Calculated properties

| formula | system | theory | remark | harmonic vibrational frequency [1/cm] |
|---|---|---|---|---|
| amorphous SiO2 surface with 4.1 OH groups per nm² | gain peak (mostly the antisymmetric deformation of CH3 bonded to Si) in the infrared difference spectrum (after less before, reacting groups only, field normal to the surface, 20 cm-1 line width) of the step O-H* + SiMe3(NC4H8) → O-SiMe2(NC4H8)* + CH4, slab model with a cell area of 1.5 nm² | r2SCAN+rVV10 | such values missed their lab check in r2SCAN+rVV10; one small patch, and a learned potential made the glass; the product may have lower forms | 1446 |